{"formula": "monoclinic NaOH", "sg": "P21/m", "case": "under +0.75% of biaxial strain in the (010) plane", "xc": "DFT (PBEsol)", "lattice constant a [Å]": 3.432, "b lattice parameter [Å]": 3.362, "c-axis length [Å]": 5.697}
{"formula": "GaAl3As2SbP", "sg": "No. 6", "xc": "DFT (PBEsol)", "remark": "doubtful", "mean electronic dielectric constant ε_∞": 11.06, "mean long-wavelength refractive index": 3.326}
{"formula": "fcc palladium (001) surface", "case": "3.9 Å film", "experiment": "Pd (Fm-3m): work function 4.99 eV (Richardson value, thermionic emission)", "xc": "DFT (PBEsol)", "workfunction [eV]": 5.23}
{"formula": "Mg2ZnO3 (010) surface", "sg": "No. 71", "case": "4.3 Å film", "xc": "DFT (PBE)", "calculated energy band gap [eV]": 2.26}
{"formula": "MoFe3", "sg": "No. 194", "case": "neutral molybdenum-on-iron antisite defect (Mo_Fe), 24-atom cell, Mo-rich", "xc": "DFT (r2SCAN)", "remark": "doubtful: it includes the strain energy of another functional's geometry", "ΔE_f [eV]": 1.87}
{"formula": "Y2O3", "case": "(100) film, about 11 Å thick, with S for the outermost O", "xc": "DFT (PBEsol)", "valence band maximum below the vacuum level [eV]": 5.39}
{"formula": "W3S4Se2", "sg": "Cm", "case": "sheet, 1 layer", "xc": "r2SCAN+D3(BJ)", "average nearest-neighbor distance ⟨d_NN⟩ [Å]": 2.432, "thickness d from the bottommost to the topmost atom [Å]": 3.292, "lattice constant a [Å]": 3.215, "b lattice parameter [Å]": 16.69}
{"formula": "Pb2SeS", "sg": "No. 123", "xc": "DFT (PBEsol)", "atomic volume [A^3/atom]": 27.0}
{"formula": "K2HgO2", "sg": "No. 139", "xc": "SevenNet-l3i5 (machine-learned potential)", "formation energy from the elements [eV per atom]": -1.09}
{"formula": "In4Sb3As", "sg": "No. 215", "xc": "PET-OMat-S (machine-learned potential)", "formation energy from the elements [eV per atom]": -0.13}
{"formula": "Ta2NbSi6", "sg": "No. 21", "xc": "WC", "remark": "doubtful: it includes the strain energy of another functional's geometry", "enthalpy of mixing ΔH_mix from the P6222 end members TaSi2 and NbSi2 [meV atom⁻¹]": -1.170}
{"formula": "BaSrF4", "sg": "No. 166", "xc": "PET-MAD-S 1.6 (machine-learned potential)", "softest optical mode frequency at q = 0 (negative if unstable) [cm^-1]": 81.22}
{"formula": "scheelite-type lead tungstate", "experiment": "static permittivity 21.4 (ceramic, microwave frequency)", "xc": "DFT (PBEsol)", "ε(0)": 21.9}
{"formula": "SrCaCl4", "sg": "No. 166", "xc": "DFT (PBE)", "formation energy from the elements [eV per atom]": -2.46}
{"formula": "AgCuCl2 (11-20) surface", "sg": "No. 156", "case": "3.9 Å film", "xc": "DFT (PBE)", "average nearest-neighbor distance ⟨d_NN⟩ [Å]": 2.286, "separation of the film's two opposite outermost atomic planes [Å]": 2.658, "minimum nearest-neighbour distance [Å]": 2.213}
{"formula": "SrPd5", "sg": "No. 191", "case": "lanthanum substituting for strontium (La_Sr), 25% La", "xc": "r2SCAN+rVV10", "density of states N(E) averaged over approximately E_F ± 0.4 eV [states/eV per atom]": 0.790}